Simulation summary

Compound	Space group	Case	Method	Remark	me* [m₀]
In2H2SeS	P-1, triclinic	2/2 superlattice	HSE06+D3	-	0.29
LaYTa2O8	P2, monoclinic	1/1 superlattice	BLYP	-	1.70
ordered CuCNSe0.5S0.5	Pm, monoclinic	3/3 superlattice	DFT (PBEsol)	doubtful	0.51
Rb2KCu3AsP	R3m	-	DFT-LDA	-	0.47
ordered MgGe0.5Si0.5N2	I-4, tetragonal	-	HSE06 hybrid DFT	-	0.48
SiGeO4	P2221	4 + 4 superlattice	DFT (PBEsol)	-	0.81
Si2Ge2N4SO	Cm	1 + 1 superlattice	MGGAC	-	0.44
chalcopyrite CuGaSe2	I-42d, tetragonal	-	r2SCAN+D3(BJ)	-	0.08
ordered Ba0.5Sr0.5SnN2	P222_1, orthorhombic	2/2 superlattice	r2SCAN meta-GGA	-	0.28
β-CuCNS	R3m	-	DFT-LDA	-	0.49
cubic LaAlO3	Pm-3m, cubic	-	r2SCAN meta-GGA	-	0.54
chalcopyrite ZnSnAs2	I-42d, tetragonal	-	HSE06 hybrid DFT	-	0.04